DFT (r2SCAN) run on Y3BC3 (space group P4/mmm) finished: density = 4.88 g/cm³, energy above competing phases = 10 meV/atom, cohesive energy = 6.49 eV/atom, states at Fermi level = 0.156 per eV per atom
hybrid DFT (HSE06) run on cubic ordered Cs₀.₅K₀.₅Au (space group #225) finished: computed least direct gap = 1.78 eV